Computed values

crystal; case; method; remark; lowest of three H normal-mode frequencies (imaginary), host fixed [1/cm]; H vibrational frequency (host atoms fixed, middle of three modes) [1/cm]; highest of the three H vibrational frequencies with host atoms fixed [1/cm]
additional H atom in a-Ru72B28; in one cell, at the highest saddle of the easiest endless path, with nearby atoms Ru 1.71, Ru 1.74, Ru 1.76, B 1.93 Å away; r²SCAN; a learned potential made the glass; 146; 1320; 1616